r²SCAN run on potassium hexafluoroosmate(V) (R-3), (01-12) facet finished: surface energy σ = 0.16 J/m^2
r2SCAN+U run on Cu2SrO3 (Cmmm) finished: calculated density = 5.50 g/cm3, signed distance to the hull of all other phases (positive above) = 10 meV atom⁻¹
r2SCAN+rVV10 run on SnLi2S3 (Cc), (001) facet finished: surface energy σ = 0.53 J/m^2
r2SCAN+rVV10 run on cristobalite-like germanium diselenide (I-42d), (110) facet finished: E_vac − E_VBM = 5.96 eV
r²SCAN run on TaHfN (P-3m1) finished: shear modulus = 115 GPa, modulus of elasticity in tension = 298 GPa
the tool for HSE06 with many-body dispersion run on PdTeCl2 (P-1), scheme: MBD-FI, parts: layers finished: HSE06 exfoliation energy without dispersion correction = -3.6 meV/Å²
HSE06, on the structure from r2SCAN run on Ba2CuScO4 (P4/mmm) finished: optical dielectric constant ε∞ calculated with HSE06 = 4.06
r2SCAN+rVV10 run on Cu2ZnSiSe2S2 (C2), (001) surface finished: surface energy σ = 0.80 J/m^2
r²SCAN run on Ca3GdTe4 (R-3m), (01-18) surface finished: work function Φ = 3.05 eV
r²SCAN run on κ-Mo4Zr9O3, (11-20) facet finished: surface energy σ = 2.01 J/m^2
r²SCAN run on NbEuBa2O6 (C2/m) finished: formation energy = -3.19 eV atom⁻¹
r²SCAN run on ZnRh3Sc2 (P-3m1), (11-20) facet finished: work function Φ = 4.11 eV
AMSET, without screening, in r2SCAN with spin-orbit coupling run on SnWO4 (Pnna), temperature: 900, carriers: electrons, doping: 19 finished: AMSET electron drift mobility at T = 900 K = 1 cm²/(V s), S (AMSET, ne = 10¹⁹ cm⁻³, T = 900 K) = -513 μV K⁻¹, n-type PF_max at 900 K calculated with AMSET = 3.0 μW/(cm K²)
HSE06 run on PbBaTeO6 (P312) finished: calculated bandgap energy = 3.37 eV
r²SCAN run on MgSc3O (Pm-3m) finished: calculated density = 3.24 g/cm3, signed distance to the hull of all other phases (positive above) = -21 meV atom⁻¹, cohesive energy (E_coh) = 4.65 eV atom⁻¹, Fermi-level density of states = 0.52 per eV per atom
HSE06 run on Mg3ZnO4 (Pmn21) finished: calculated minimum direct band gap = 4.52 eV
r²SCAN run on ZnHfTe (P4/nmm) finished: formation energy = -0.35 eV atom⁻¹
the Boltzmann equation for a metal (on r2SCAN's electron-phonon coupling, with PBEsol's spin-orbit correction) run on In3PtSr2 (Cm), spin-orbit: if heavy finished: phonon-limited electrical resistivity at room temperature (r2SCAN, including any spin-orbit correction) = 34.38 μΩ cm, minimum eigenvalue of the electron-phonon resistivity tensor ρe-ph at room temperature = 24.85 μΩ cm, maximum-to-minimum directional resistivity ratio = 3.13, conduction-electron mean free path at room temperature calculated with r2SCAN plus any correction for spin-orbit interaction = 10.6 nm, electron transport relaxation time τtr at room temperature (Drude model, r2SCAN, incl. any SOC correction) = 14.2 fs, electrical resistivity of a square nanowire 8 nm wide at room temperature (r2SCAN, with any SOC correction) = 46.2 μΩ cm
r2SCAN, quasi-harmonic to first order run on TiTa3B8 (P6/mmm) finished: αV/3 at room temperature (r2SCAN) = 6.3 ×10⁻⁶ K⁻¹, r2SCAN average linear TEC in the range 300–1000 K = 8.01 ×10⁻⁶ K⁻¹, thermodynamic Gruneisen parameter γth at room temperature from the r2SCAN meta-GGA = 1.83, r2SCAN thermal pressure coefficient at room temperature = 5.47 MPa/K
DD-r2SCANH with spin-orbit coupling run on Li2BaSiS4 (I-42m) finished: DD-r²SCANH Eg(min. direct) − Eg(fundamental) = 0.00 eV
r²SCAN run on GaNi2Y2 (Immm) finished: calculated density = 6.60 g/cm3, signed distance to the hull of all other phases (positive above) = -10 meV atom⁻¹, cohesive energy (E_coh) = 4.63 eV atom⁻¹, Fermi-level density of states = 0.57 per eV per atom
r2SCAN+U run on vanadium(III) oxyfluoride (Pmn21) (remark: without scattering by spins) finished: κph,a (300 K, r2SCAN+U BTE) = 12.64 W/m-K, r2SCAN+U phonon thermal conductivity in the b direction at room temperature from the Boltzmann transport equation = 8.69 W/m-K, r²SCAN+U Boltzmann transport lattice thermal conductivity κ_lat along [001] at room temperature = 7.95 W/m-K, lattice thermal conductivity along the most conductive direction at room temperature (BTE, r2SCAN+U) = 12.64 W/m-K, orientation-averaged κph at room temperature with all elements monoisotopic (Boltzmann transport, r2SCAN with a Hubbard U correction) = 9.77 W/m-K
G₀W₀@r2SCAN, with spin-orbit coupling where it matters, averaged at 300 K, over all directions run on As2Te2Se (R-3m) finished: average electron effective mass (G0W0) = 0.123 m_0
r²SCAN run on Al9Si2O16(BO3) (Cm), (010) surface finished: E_vac − E_VBM = 6.38 eV